Calculated properties

## Ni2SiO4 spinel
r2SCAN meta-GGA results
density: 5.35 g/cm³
energy above competing phases: 4 meV/atom
cohesive energy: 5.58 eV/atom
measured: density 5.35 g/cm³ (spinel, 298 K, X-ray)

## NiCo3Ac3BaC8 (P41, #76)
r2SCAN+rVV10 results
density: 8.15 g/cm³
energy above competing phases: 45 meV/atom
cohesive energy: 6.12 eV/atom

## AuAgCs2 (Fm-3m, #225)
r2SCAN+rVV10 results
density: 6.14 g/cm³
energy above competing phases: 85 meV/atom
cohesive energy: 2.22 eV/atom

## Mg6LuNaS8 (Immm, #71)
HSE06 hybrid DFT results
density: 3.39 g/cm³
energy above competing phases: 40 meV/atom

## VNbO5 (P4, #75)
r2SCAN+rVV10 results
density: 4.13 g/cm³
energy above competing phases: 15 meV/atom
cohesive energy: 6.43 eV/atom

## InSn2Br5 (I4/mcm)
r2SCAN+rVV10 results
density: 5.12 g/cm³
energy above competing phases: 0 meV/atom
cohesive energy: 2.94 eV/atom

## ScMg4AgS6 (Fddd, #70)
r2SCAN meta-GGA results
density: 3.37 g/cm³
cohesive energy: 4.18 eV/atom

## Li2Sn2Te3 (R-3m)
r2SCAN+rVV10 results
density: 5.30 g/cm³
energy above competing phases: 42 meV/atom
cohesive energy: 3.13 eV/atom

## LuNaF4 (P4/nbm, #125)
r2SCAN meta-GGA results
density: 5.97 g/cm³
energy above competing phases: 17 meV/atom
cohesive energy: 5.42 eV/atom

## GaAgGeSiP4 (I-4, #82)
r2SCAN+rVV10 results
density: 4.19 g/cm³
energy above competing phases: 14 meV/atom
cohesive energy: 3.85 eV/atom

## SnSb2Te (R3m)
r2SCAN+rVV10 results
density: 6.41 g/cm³
energy above competing phases: 18 meV/atom
cohesive energy: 3.01 eV/atom
states at Fermi level: 0.04 per eV per atom

## MoGa2S2 (P63/mmc, #194)
vdW-DF-cx results
density: 5.44 g/cm³
energy above competing phases: 164 meV/atom
states at Fermi level: 0.35 per eV per atom

## Ga2MgSiN4 (I-42m, #121)
r2SCAN meta-GGA results
density: 4.70 g/cm³
energy above competing phases: 29 meV/atom
cohesive energy: 4.88 eV/atom

## TaCa2Si6N11 (P4bm, #100)
r2SCAN meta-GGA results
density: 4.24 g/cm³
energy above competing phases: 117 meV/atom
cohesive energy: 5.90 eV/atom

## NbTiCrO6 (P312, #149)
r2SCAN meta-GGA results
density: 5.13 g/cm³
energy above competing phases: 37 meV/atom
cohesive energy: 6.40 eV/atom

## ZnLa2BaS5 (I4/mcm, #140)
r2SCAN meta-GGA results
density: 4.85 g/cm³
energy above competing phases: -9 meV/atom
cohesive energy: 5.09 eV/atom

## Pd3NiFe8 (P4/mmm, #123)
r2SCAN meta-GGA results
density: 8.91 g/cm³
energy above competing phases: 73 meV/atom
cohesive energy: 4.54 eV/atom
states at Fermi level: 0.82 per eV per atom

## Mn2WSi (Fm-3m)
DFT (PBEsol) results
density: 11.34 g/cm³
energy above competing phases: -1 meV/atom
states at Fermi level: 0.34 per eV per atom

## BeMn (Pm-3m, #221)
DFT (PBEsol) results
density: 5.53 g/cm³
energy above competing phases: 168 meV/atom
states at Fermi level: 0.61 per eV per atom

## BiDyPrO4Cl (P4mm, #99)
HSE06 hybrid DFT results
density: 7.20 g/cm³
energy above competing phases: 41 meV/atom

## Na2W2O5N (P4/mmm)
r2SCAN meta-GGA results
density: 7.23 g/cm³
energy above competing phases: 40 meV/atom
cohesive energy: 5.72 eV/atom
states at Fermi level: 0.15 per eV per atom

## RuFeCs4O6 (C2, #5)
r2SCAN+U results
density: 5.39 g/cm³
energy above competing phases: 39 meV/atom

## AlGaN2 (P3m1, #156)
r2SCAN meta-GGA results
density: 4.75 g/cm³
energy above competing phases: 9 meV/atom
cohesive energy: 5.13 eV/atom

## Au5Ag6Mg5La3Ca4Te7 (P4mm, #99)
DFT (PBEsol) results
density: 7.37 g/cm³
energy above competing phases: 46 meV/atom
states at Fermi level: 0.28 per eV per atom